Task: estimate the r2SCAN+rVV10 result for rhombohedral Y$_3$ErCs$_4$Se$_8$ (R-3m, no. 166).
Answer: energy separation ΔE to the next valence band 0.00 eV

Q: What does r2SCAN meta-GGA give for rhombohedral MnCr$_3$W$_2$ (R-3m, no. 166)?
A: The maximum spin moment within an atomic sphere is 2.53 μ_B.

Q: What does r2SCAN meta-GGA give for hexagonal GaCoV (P6$_3$/mmc, no. 194)?
A: The interband contribution to ε$_2$ at 3 eV is 13 and the interband contribution to ε$_2$ at 5 eV is 8.2.

Task: estimate the r2SCAN meta-GGA result for cubic InMgLaSr (F-43m, no. 216) (remark: metallic, and in good metals electrons carry most of the heat).
Answer: PBEsol Wiedemann-Franz electronic thermal conductivity κ$_{el}$ at room temperature 14 W/(m K), Pugh's ratio B/G 1.66, longitudinal wave speed c$_L$ 3.68 km/s, transverse sound velocity 2.13 km/s, average sound velocity 2.36 km/s, Debye temp. 220 K and minimum lattice contribution to the thermal conductivity 0.43 W/(m K)

Q: What does r2SCAN meta-GGA give for rhombohedral Cu$_2$Mg$_3$ (R-3, no. 148)?
A: The average Bader volume of Mg is 7.7 Å3 and the average Bader volume of Cu is 32.0 Å3.

Q: What does r2SCAN meta-GGA give for rhombohedral Mo$_7$Sc$_6$ (R-3m, no. 166)?
A: The interband contribution to ε$_2$ at 0.5 eV is 119, the interband contribution to ε$_2$ at 0.75 eV is 79, the interband contribution to ε$_2$ at 1 eV is 52, the interband contribution to ε$_2$ at 1.25 eV is 35, the interband contribution to ε$_2$ at 1.5 eV is 28 and the interband contribution to ε$_2$ at 2 eV is 23.

Q: What does r2SCAN meta-GGA give for Zr2TaMn (P4mm)?
A: The Zr-4d N(E$_F$) per eV per Zr atom is 1.08, the Ta-5d N(E$_F$) per eV per Ta atom is 0.59 and the Mn-3d N(E$_F$) per eV per Mn atom is 0.75.

Q: What does r2SCAN shifted to the HSE06 gap give for orthorhombic RuGaSr$_4$O$_8$ (Cmmm, no. 65)?
A: The photon energy at which the direct absorption coefficient reaches 1 μm⁻¹ is 2.91 eV, the theoretical E$_{onset}$ − E$_g$ is 0.24 eV, the photon energy at which the direct absorption coefficient reaches 10 μm⁻¹ is 3.07 eV, the α at 589 nm (direct transitions only) is 0.00 per μm and the photovoltaic efficiency limit of a 0.5 μm film from direct optical transitions is 5.4 %.

Task: estimate the r2SCAN meta-GGA result for Ba3SrAg4 (Pm).
Answer: shortest Ag–Ag distance 2.92 Å, NN Sr–Ag separation 3.36 Å and NN Ba–Ag separation 3.43 Å

Task: estimate the r2SCAN meta-GGA result for tetragonal Co$_4$YSi$_2$ (P4$_2$/mnm, no. 136).
Answer: logarithmic volume derivative of the magnetic moment 1.63 and inverse volume compressibility 152 GPa

Q: What does r2SCAN+rVV10 give for monoclinic La$_4$AsTe$_2$S (P2/m, no. 10)?
A: The size of the S NMR quadrupolar coupling C$_Q$ is 0.568 MHz and the highest pure quadrupole resonance frequency of sulfur is 0.285 MHz.

Task: estimate the r2SCAN meta-GGA result for tetragonal InRh$_2$Si$_2$ (I4/mmm, no. 139).
Answer: NN Rh–Si separation 2.37 Å and NN Rh–In separation 2.94 Å